DFT results

cubic HfW2(100) on a defect chalcopyrite ZnAl2Te4(100) substrate was studied in r²SCAN+rVV10 (remark: this method failed a lab check: work of separation), where its interfacial work of separation equals 2.41 J m⁻².
P4/nmm LaSF(001) on Pm-3m BaSnO3(100) was studied in r²SCAN+rVV10, where its interfacial work of separation equals 1.30 J m⁻², its minimum distance across the interface d_min equals 2.46 Å and its interface dipole Δ equals 0.81 eV.
Within r²SCAN+rVV10, F-43m BP(110) on F-43m HoAuSn(110) is found to have an interfacial work of separation of 1.87 J m⁻², a minimum distance across the interface d_min of 2.42 Å and an interface dipole Δ of 1.20 eV.
hexagonal LiPd(0001) on a monoclinic Ag2SiS3(001) substrate was studied in r²SCAN+rVV10 (remark: this method failed a lab check: work of separation), where its interfacial work of separation equals 1.26 J m⁻².
Fm-3m NiSi2(111) on P63/mmc BaAgSb(0001) was studied in r²SCAN+rVV10 (remark: this method failed a lab check: work of separation), where its interfacial work of separation equals 0.77 J m⁻².
Within r²SCAN+rVV10, hexagonal YB2(11-20) on a monoclinic Cu2SiSe3(010) substrate (remark: this method failed a lab check: work of separation) is found to have an interfacial work of separation of 2.12 J m⁻².
Fd-3m HfMo2(110) on Fm-3m TiN(100) was studied in r²SCAN+rVV10, where its interfacial work of separation equals 3.09 J m⁻², its minimum distance across the interface d_min equals 2.11 Å and its Φ(HfMo2) − Φ(TiN) equals 1.25 eV.
Within r²SCAN+rVV10, Sb(0001) on top of cubic perovskite-type KMgF3(110) (remark: this method failed a lab check: a work of adhesion's change between two substrates) is found to have an interfacial work of separation of 0.24 J m⁻², a min(W_sep, 2γ_metal) of 0.24 J m⁻² and a Young's contact angle of 101 deg.